## Ca2AlF8 in C2/m, (100) surface, 8.8 Å film
r2SCAN results
density of electronic states g(E) within roughly 0.2 eV on either side of the Fermi level: 0.935 states/eV per atom

## hexagonal PbGe₅Se₆ in No. 189
HSE12s results
density of electronic states g(E) within roughly 0.4 eV on either side of the Fermi level: 0.094 states/eV per atom